DFT results

When Rb2Ac2SeS3 (#156) is calculated with G₀W₀@r²SCAN, before the exciton, the calculated G0W0 band gap without excitonic effects is 4.27 eV.

When potassium calcium bromide (#221) is calculated with G₀W₀@r²SCAN, before the exciton, the calculated G0W0 band gap without excitonic effects is 6.71 eV.

We ran G₀W₀@r²SCAN, before the exciton on Rb4OBr2 (#139) and found that its calculated G0W0 band gap without excitonic effects is 2.47 eV.

We ran G₀W₀@r²SCAN, before the exciton on Li4ZrTiO6 (#5) and found that its calculated G0W0 band gap without excitonic effects is 5.23 eV.

We ran G₀W₀@r²SCAN, before the exciton on Ra2LuNbO6 (#225) and found that its calculated G0W0 band gap without excitonic effects is 4.83 eV.

We ran G₀W₀@r²SCAN, before the exciton on TiGe2O6 (#58) and found that its calculated G0W0 band gap without excitonic effects is 3.52 eV.

We ran G₀W₀@r²SCAN, before the exciton on MgZnS2 (Pmc21) and found that its calculated G0W0 band gap without excitonic effects is 4.48 eV.

When lithium beryllium phosphate (#82) is calculated with G₀W₀@r²SCAN, before the exciton, the calculated G0W0 band gap without excitonic effects is 10.39 eV.

We ran G₀W₀@r²SCAN, before the exciton on Na2BO2(OH) (#62) and found that its calculated G0W0 band gap without excitonic effects is 7.63 eV.

We ran G₀W₀@r²SCAN, before the exciton on LZC (#148) and found that its calculated G0W0 band gap without excitonic effects is 6.31 eV.

When vacancy-ordered double perovskite cesium hexachlorostannate(IV) is calculated with G₀W₀@r²SCAN, before the exciton, the calculated G0W0 band gap without excitonic effects is 5.47 eV.

When potassium hexachlorotantalate(V) (#82) is calculated with G₀W₀@r²SCAN, before the exciton, the calculated G0W0 band gap without excitonic effects is 5.30 eV.